r2SCAN+U+rVV10 shifted to the HSE06 gap run on monoclinic Ba2CoBr6 (space group P2_1/c) finished: direct optical absorption onset E_onset at 1 μm⁻¹ = 3.89 eV, calculated energy difference ΔE (absorption onset minus band gap) = 0.04 eV, direct optical absorption onset E_onset at 10 μm⁻¹ = 4.77 eV, α_dir(589 nm) = 0.00 per μm, ideal solar cell efficiency η (thickness L = 0.5 μm, direct absorption) = 0.1 %
r2SCAN+rVV10 shifted to the HSE06 gap run on triclinic C12H8O10P2W2 (space group P-1) finished: refractive index n for 589 nm light polarised at 33° to the c axis = 2.10, refractive index n at 41° from [010] (λ = 589 nm) = 2.26, principal refractive index at 589 nm (29° from a) = 2.28